DFT results

L12 Pt3Mn (Pm-3m) by PBEsol → calculated density 18.32 g/cm³, average nearest-neighbour interatomic distance 2.738 Å, lattice parameter along the a axis 3.872 Å, ⟨d⟩ from the Pt site to its 12 NNs 2.738 Å; vs measured: a = 3.89 Å (Cu3Au type, X-ray diffraction)
tetragonal Bi₂OSI₂ (P-4m2) by PBE+D3(BJ) → E_f -0.74 eV/atom